tetragonal LaPt4Si4Y (#99) by GGA-PBEsol → formation energy per atom -1.16 eV/atom
rhombohedral Au5Nd3Ni (#148) by GGA-PBE → formation energy per atom -0.64 eV/atom
V5Mn5Si6 (P31m) by GGA-PBE (remark: not the ground state) → formation energy per atom -0.44 eV/atom
tetragonal LaO8Si2Ta (#119) by MACE-MPA-0 (machine-learned potential) → formation energy per atom -3.02 eV/atom
tetragonal AlNV (#129) by GGA-PBE → formation energy per atom -0.61 eV/atom
Co5Cu3 (Fmm2) by GGA-PBEsol → formation energy per atom 0.15 eV/atom
Nb2S3Se (P3m1) by r²SCAN (remark: doubtful: it includes the strain energy of another functional's geometry) → formation energy per atom -1.13 eV/atom
orthorhombic ordered In0.5Ga0.5P0.5Sb0.5 (#25) by PET-OMAD-S (machine-learned potential) → formation energy per atom -0.13 eV/atom
hexagonal S4SbV (#187), spins ferromagnetic by vdW-DF-cx (remark: doubtful: it includes the strain energy of another functional's geometry) → formation energy per atom -0.45 eV/atom
tetragonal Cl2CsIPb (#123) by r2SCAN+D3(BJ) → formation energy per atom -1.65 eV/atom
tetragonal AlCoCuTi (#99) by MACE-MPA-0 (machine-learned potential) (remark: doubtful: it relaxed to a cell whose proportions differ from the given one's by over 8%) → formation energy per atom -0.36 eV/atom
BiPd (Pm-3m) by SCAN (remark: doubtful: it includes the strain energy of another functional's geometry) → formation energy per atom -0.12 eV/atom
tetragonal O6Pb2SnZr (#123) by GGA-PBEsol → formation energy per atom -1.98 eV/atom
monoclinic CoNi2PtSi4 (#6) by PET-OMat-S (machine-learned potential) → formation energy per atom -0.54 eV/atom
orthorhombic AlLuO3 (#74) by SevenNet-0 (machine-learned potential) → formation energy per atom -3.35 eV/atom
tetragonal Al2O6PbZr (#123) by MACE-MPA-0 (machine-learned potential) → formation energy per atom -2.61 eV/atom
orthorhombic IrO5W (#38) by rSCAN → formation energy per atom -1.52 eV/atom
hexagonal FPW (#187) by LDA (remark: doubtful: it includes the strain energy of another functional's geometry) → formation energy per atom -0.51 eV/atom
trigonal Pd4Se5Te5Zr (#156) by LAK (remark: doubtful: it includes the strain energy of another functional's geometry) → formation energy per atom -0.30 eV/atom
monoclinic Al4Ba6Gd2O15 (#5) by PBE+U → formation energy per atom -3.42 eV/atom
hexagonal C2HfSi (#186) by GGA-PBE → formation energy per atom -0.06 eV/atom
monoclinic ordered Hf0.5Zr0.5GeO4 (#3) by GGA-PBEsol → formation energy per atom -2.60 eV/atom
rhombohedral AsGeSbSe4 (#160) by PBE+D3(BJ) → formation energy per atom -0.06 eV/atom
trigonal OSi6 (#162) by LDA (remark: doubtful: it includes the strain energy of another functional's geometry) → formation energy per atom 0.19 eV/atom
trigonal BePb2S2Se (#156) by r²SCAN → formation energy per atom -0.56 eV/atom
orthorhombic GeNi3Si2 (#25) by MACE-MPA-0 (machine-learned potential) → formation energy per atom -0.35 eV/atom
monoclinic Pb5S3Se3Sn (#8) by SCAN (remark: doubtful: it includes the strain energy of another functional's geometry) → formation energy per atom -0.57 eV/atom
cubic BiCd2 (#227) by PET-OMat-S (machine-learned potential) → formation energy per atom 0.12 eV/atom
trigonal Ag2GeH8Zn (#156) by MS2 (remark: doubtful: it includes the strain energy of another functional's geometry) → formation energy per atom 0.42 eV/atom
hexagonal ordered Mo0.5W0.5S2 (#187) by PBE+D3(BJ) → formation energy per atom -0.99 eV/atom
orthorhombic HfN3NbTi (#44) by vdW-DF-C09 → formation energy per atom -1.98 eV/atom
trigonal ordered GaTe0.5Se0.25S0.25 (#156) by PBEsol+D3 (remark: doubtful: it includes the strain energy of another functional's geometry) → formation energy per atom -0.43 eV/atom